r2SCAN+rVV10 predicts that C<sub>6</sub>H<sub>16</sub>Cu<sub>2</sub>F<sub>4</sub>N<sub>2</sub>O<sub>6</sub>P<sub>2</sub> (P2<sub>1</sub>/c) has a magnitude of the Cu quadrupole coupling constant of 80.8 MHz, a highest Cu NQR frequency of 40.4 MHz, a principal component of the electric field gradient at the phosphorus site of 7.20 ×10²¹ V/m² and a phosphorus electric field gradient (EFG) asymmetry parameter of 0.13. r²SCAN predicts that Ta<sub>3</sub>ScCa<sub>3</sub>N<sub>8</sub> (R-3m) has a cell volume per atom of 12.8 A^3/atom.